CsLaSe2O8 in P-3m1 by GGA-PBEsol -> VRH shear modulus G 8.33 GPa, polycrystalline Young's modulus (Hill) 21.60 GPa, elastic stiffness constant C11 40.87 GPa, elastic stiffness constant C12 27.19 GPa, elastic stiffness constant C13 7.95 GPa, elastic stiffness constant C33 17.47 GPa
AlCuCoTi in Pmm2, #25 by PET-OMat-S (machine-learned potential) -> VRH shear modulus G 34.98 GPa, polycrystalline Young's modulus (Hill) 96.66 GPa, Poisson's ratio ν_H in the Hill approximation 0.382, longitudinal wave velocity of the polycrystalline aggregate 5.442 km s⁻¹, v_t (polycrystal) 2.382 km s⁻¹, Debye temperature (elastic) 338.1 K